DFT results

| Crystal | Space group | Case | Method | Remark | Result |
|---|---|---|---|---|---|
| TiMnH | P4/nmm | element: Mn, hole: whole | r2SCAN, with a whole hole | may be 1 to 2 eV off in a magnet with no gap | first-inflection energy of the manganese K absorption edge with a full 1s core hole 6543.2 eV; position of the lowest-energy peak in the manganese K-edge X-ray absorption spectrum calculated with a full 1s core hole 6544.2 eV; position of the manganese K-edge absorption maximum in the full core-hole (FCH) approximation 6560.1 eV |
| beta-KSiH3 | Pnma | - | r2SCANh | - | heat of formation -0.19 eV atom⁻¹ |